Calculated properties

Within WC, Pb₄SSe₃ (#47) (remark: doubtful: the gap is so narrow that the bands may be inverted) is found to have an electron band mass of 0.12 m_0.
ZnCuSnSiAs4 (I-4) was studied in PET-OMAD-S (machine-learned potential), where its G_VRH equals 24.57 GPa, its VRH-averaged elastic modulus E equals 65.90 GPa, its largest normal-mode wavenumber at the simulation cell's Brillouin-zone center equals 396.2 cm-1, its Zn₂SnSiAs₄–Cu₂SnSiAs₄ mixing energy (I4̄2m endmembers as reference) equals 6.608 meV atom⁻¹, its Hill-averaged Poisson ratio equals 0.341 and its longitudinal sound velocity v_l (polycrystalline) equals 4.376 km/s.
Within DFT-HSE06, ThTlInF6 (P-6) (-1.5% biaxial strain in the (0001) plane) is found to have an atomic volume of 17.5 Å^3/atom.
Mg₂Zn₄Se₄STe (#1) was studied in PET-MAD-S 1.6 (machine-learned potential), where its ΔH_f equals -1.03 eV/atom.
Within DFT-r2SCAN, GaAlB₂N₄ (#160) (+2% biaxial strain in the (0001) plane, other dimensions held) is found to have a strain energy E_s of 11.58 meV atom⁻¹ and a half-trace of the in-plane stress tensor (compression negative) of 11.11 GPa.
Within TM, TaV₂C₂ (#166) is found to have an atomic volume of 11.0 Å^3/atom.
ZrRuCoAl (#216) was studied in DFT-HSE06, where its compression modulus equals 199 GPa.
MgCdPt₂O₆ (#146) (on the lattice of MgZnPt2O6) was studied in DFT-PBEsol (remark: doubtful), where its mean high-frequency relative permittivity equals 10.28 and its long-wavelength refractive index n_∞ averaged over polarisation directions equals 3.206.